Q: What does r²SCAN give for Sc$_4$ZrCu$_5$ (1 1 0) (#123) (9.0 Å thick film)?
A: The near-Fermi-level density of states (DOS, window half-width ≈ 0.2 eV) is 0.966 states/eV per atom.

Q: What does HSE06 give for the (001) surface of CoPt2 (I41/amd) (5.7 Å film)?
A: The near-Fermi-level density of states (DOS, window half-width ≈ 0.2 eV) is 0.584 states/eV per atom, the near-E$_F$ spin polarization is -29.01 % and the max. atomic spin moment m$_s$ is 2.632 μB.

Task: estimate the HSE06 result for the (11-20) surface of Y3AuZn2 (P-3m1) (12.5 Å film).
Answer: near-Fermi-level density of states (DOS, window half-width ≈ 0.2 eV) 0.615 states/eV per atom

Task: estimate the r²SCAN result for a slab cut parallel to the (10$\bar{1}$1) plane of Ni$_2$AuIn$_4$ (film thickness ~7 Å, plane indexed on the ordered lattice, Bi replacing the outermost In atoms).
Answer: near-Fermi-level density of states (DOS, window half-width ≈ 0.2 eV) 0.520 states/eV per atom

Task: estimate the HSE12 result for a slab cut parallel to the (10$\bar{1}$0) plane of BaRh$_2$In (thickness ≈ 12 Å, indices referred to the ordered cell).
Answer: near-Fermi-level density of states (DOS, window half-width ≈ 0.2 eV) 0.173 states/eV per atom

Q: What does r2SCAN-L give for a nanosheet of Pd$_5$BiSe$_2$ (#139) (2-layer) (remark: doubtful)?
A: The near-Fermi-level density of states (DOS, window half-width ≈ 0.2 eV) is 0.583 states/eV per atom.

Task: estimate the vdW-DF2 result for the (110) surface of Nb5W4Mo (P4/mmm) (9.1 Å film) (remark: doubtful).
Answer: near-Fermi-level density of states (DOS, window half-width ≈ 0.2 eV) 0.842 states/eV per atom

Task: estimate the HSE06 result for the (11-20) surface of Sc2ZrO (P63/mmc) (4.7 Å film).
Answer: near-Fermi-level density of states (DOS, window half-width ≈ 0.2 eV) 0.922 states/eV per atom

Task: estimate the GGA-PBEsol result for RuPt$_5$Pd$_4$ (#123).
Answer: near-Fermi-level density of states (DOS, window half-width ≈ 0.2 eV) 1.581 states/eV per atom

Q: What does GGA-PBEsol give for Sr$_2$Pt$_2$In (#15)?
A: The near-Fermi-level density of states (DOS, window half-width ≈ 0.2 eV) is 0.385 states/eV per atom.

Q: What does v2-sregTM give for LaRhAl$_2$ (#63)?
A: The near-Fermi-level density of states (DOS, window half-width ≈ 0.2 eV) is 0.594 states/eV per atom.

Task: estimate the GGA-PBEsol result for the (110) surface of Ta5Mo4Pt (P4/mmm) (6.8 Å film) (remark: doubtful).
Answer: near-Fermi-level density of states (DOS, window half-width ≈ 0.2 eV) 0.963 states/eV per atom

Task: estimate the LDA result for Sc$_2$Cu$_2$Sn (1 0 0) (#127) (10.6 Å thick film) (remark: doubtful).
Answer: near-Fermi-level density of states (DOS, window half-width ≈ 0.2 eV) 0.821 states/eV per atom

Q: What does rVV10 give for a nanosheet of HfTi$_2$Se$_6$ (#162) (1L nanosheet)?
A: The near-Fermi-level density of states (DOS, window half-width ≈ 0.2 eV) is 0.305 states/eV per atom.

Q: What does HSEsol give for La$_3$Pt$_2$NiZnSn$_2$ (#38)?
A: The near-Fermi-level density of states (DOS, window half-width ≈ 0.2 eV) is 0.521 states/eV per atom.

Task: estimate the HISS result for VW$_5$Mo$_6$ (0 0 1) (#71) (13.3 Å thick film).
Answer: near-Fermi-level density of states (DOS, window half-width ≈ 0.2 eV) 0.473 states/eV per atom

Q: What does HSE06 give for AuSn$_5$Sb$_4$ (1 0 0) (#139) (6.4 Å thick film) (remark: doubtful)?
A: The near-Fermi-level density of states (DOS, window half-width ≈ 0.2 eV) is 0.342 states/eV per atom.

Q: What does SG4 give for Ti3TaAl2C2 (P3m1)?
A: The near-Fermi-level density of states (DOS, window half-width ≈ 0.2 eV) is 0.362 states/eV per atom.

Task: estimate the LDA result for an atomically thin sheet of ordered ZrS$_{0.5}$Se$_{0.5}$Te (Pm, No. 6) (1 layer).
Answer: near-Fermi-level density of states (DOS, window half-width ≈ 0.2 eV) 0.208 states/eV per atom

Q: What does HSE06 give for NbVC (0 1 0) (#12) (6.0 Å thick film)?
A: The near-Fermi-level density of states (DOS, window half-width ≈ 0.2 eV) is 0.470 states/eV per atom.

Task: estimate the r2SCAN+SOC result for Au5Ga2Ge2 (C2/m).
Answer: near-Fermi-level density of states (DOS, window half-width ≈ 0.2 eV) 0.361 states/eV per atom

Q: What does HSE06 give for the (100) surface of Ni3Al2 (Fdd2) (8.4 Å film)?
A: The near-Fermi-level density of states (DOS, window half-width ≈ 0.2 eV) is 0.397 states/eV per atom.

Q: What does r²SCAN give for the (110) surface of Ti2ZnAl (P4/mmm) (7.9 Å film)?
A: The near-Fermi-level density of states (DOS, window half-width ≈ 0.2 eV) is 1.125 states/eV per atom.

Q: What does HISS give for the (010) surface of Ti2NbC (C2/m) (10.6 Å film)?
A: The near-Fermi-level density of states (DOS, window half-width ≈ 0.2 eV) is 0.576 states/eV per atom.